Computed values

When Ca1 Cr3 Li4 O12 (I-42d) is calculated with r2SCAN, the mean atomic volume is 11.3 Å³ per atom.
We ran r2SCAN on Ba1 Co2 P4 (I4/mmm) and found that its E_form is -0.68 eV/atom.
When a neutral O vacancy in Y2Ir2O7 (Fd-3m) is calculated with r2SCAN, the net moment change per monovacancy (ΔM_vac) is 0.11 μ_B.
When the (0001) surface of Na2Ni3Ge4 (P-3m1) (no spin) is calculated with r2SCAN+rVV10, the work function Φ is 2.72 eV.
When Ge7 Hf1 O16 (P2) is calculated with HSE06, the mean atomic volume is 16.9 Å³ per atom.
When As1 Sb3 Sn2 Zn2 (C2) is calculated with RPBE (remark: relaxed again to a volume 9% larger than its try's), the H adsorption energy (RPBE) is 0.42 eV.
We ran r2SCAN+rVV10 on As1 K1 Zn1 (P63/mmc) and found that its calculated density is 3.87 g/cm³, its energy above the convex hull of competing phases is -100 meV per atom and its cohesive energy is 2.48 eV/atom.
We ran r2SCAN0 on Ba1 Ca23 O32 Zr4 (Cmmm) and found that its E_form is -3.31 eV/atom.